DFT results

clean (010) surface of β-Ga₂O₃, surface Ga atom (bonded to 3 O, and to O of the adsorbate; level with the adsorbate-free surface's top heavy atom) beside the adsorbed product of the step H2O → OH* + H* (H2O dissociates at a bond to H), coverage 0.73 per nm² | PBEsol ΔSCF on r2SCAN+rVV10 geometries (remark: its lab check passed, but had no case like this; the surface is metastable, as it has a lower form; its calibration, in a metal, may not carry over; the product may have lower forms) | Ga 2p3/2 BE (vs. E_vac of the adsorbate-free surface, one-point calibration to experiment) 1123.13 eV